Calculated properties

- ordered K₀.₄Li₀.₆Br (C2/m), neutral bromine vacancy defect (site 2 of 3), 30 atoms/cell: DFT-PBEsol total magnetization of the cell 1 μB, largest local magnetic moment (spin contribution) 0.057 μB
- Cr₄Fe (C2/m), (100) slab, 11.5 Å slab: DFT-r2SCAN (remark: doubtful) WF 4.17 eV
- La₂Cu₃ZnSn₄ (P4̄m2): DFT-r2SCAN optical reflectance for 589 nm light 55.71 %, refractive index at 589 nm 3.308, extinction coefficient at 589 nm 3.364, refractive index at 193 nm 1.109, extinction coefficient at 193 nm 2.250
- CdHg₄SeSTe₃ (Pm): PET-MAD-S 1.6 (machine-learned potential) transverse sound velocity vt of the polycrystalline aggregate 1.332 km s⁻¹, Debye temperature ΘD from the average sound velocity 140.1 K